formula  system  theory  remark  result
anatase (titanium(IV) oxide)  Ni(Ti) center, net magnetization 0 μB (q = 0), 1 μB (q = -1)  HISS  the same atoms are lower as another defect; such barriers missed their lab check, and real ones can be far lower  Marcus electron-capture barrier, q = 0 1.04 eV
H at an interstitial site in low-density amorphous InGaZnO4, ρ = 5.24 g cm⁻³  168-atom supercell, sample 1  HISS + transition-state theory with r2SCAN prefactors  a learned potential made the glass; the activation energy is too high, to judge by measurements  base-10 logarithm of the defect diffusivity in cm²/s at 100 °C, Fermi energy at the conduction band edge, with trapping at charge -1 -25.4; base-10 logarithm of the defect diffusivity in cm²/s at 200 °C, Fermi energy at the conduction band edge, with trapping at charge -1 -20.2
a shorted capacitor of polar (Pca21) Hf0.5Zr0.5O2 (001) between Si-ended CoSi2(001) electrodes  8 cation planes thick, ordered alloy, fluorite-type CoSi2 strained to fit the film, abrupt single-domain model, polarization counted from cubic fluorite, with 1/2 O removed and 1/2 F added for each outermost cation at its top interface, polarized toward the top interface  LDA on r2SCAN+rVV10 geometries  the same calculation in HSE06 missed its lab check; the electrode is strained by up to 5.1%  n-type Schottky barrier with polarisation pointing away from the interface 1.28 eV; conduction-band offset from the electrode Fermi level (P toward the interface) 1.52 eV; Schottky barrier for holes Φ_Bp (P away from the contact) 2.70 eV; hole barrier height for polarization directed toward the interface 2.45 eV
the product complex of the gas-phase ligand exchange Al(CH3)2Cl + SiF4 → Al(CH3)ClF + SiF3CH3  singlet  PBE0-D3(BJ)//ωB97X-D3(BJ)  not checked against measurements  H − H(separated reactants) at 298 K -107.2 kJ/mol